Simulation summary

Task: estimate the PBE result for SnCdZnO3 in Imm2.
Answer: density 5.901 g/cm³, mean distance to the nearest neighbour 2.149 Å, lattice constant a 3.562 Å, lattice constant b 3.613 Å, lattice constant c 15.06 Å and mean distance from the Sn site to its 4 nearest neighbours 2.290 Å

Task: estimate the TPSS result for a nanosheet of GeCrTe3 (biaxial in-plane strain ε = +1.2%).
Answer: hole mass (harmonic mean over directions) 0.235 m_e, largest spin moment on one atom 3.131 μB, energy relative to the unstrained cell 2.579 meV/atom and mean in-plane stress, positive in tension 0.839 N/m